Calculated properties

BaCuFeCmO5 (P4mm)
functional: r2SCAN+U shifted to the HSE06 gap
static index of refraction (electronic only): 2.23
electronic dielectric constant: 4.97
refractive index at a wavelength of 589 nm: 2.35
Δn (long-wavelength limit): 0.220
589 nm birefringence: 0.316
threshold energy for direct absorption of 1 per micrometer: 3.03 eV